At the r2SCAN+rVV10 level, C8H7BrClNO [P2_1/c] shows an effective hole mass parallel to b of 1.2 m_0 and a hole effective mass along the a axis of 8.7 m_0.
According to r2SCAN, PbPd(IO3)4 [P1] has an energy above the ground-state hull of 0.0 meV atom⁻¹, a cohesion energy of 3.01 eV/atom, a ρ of 5.76 g/cm^3 and a ΔH_f (incl. SOC) of -0.419 eV/atom.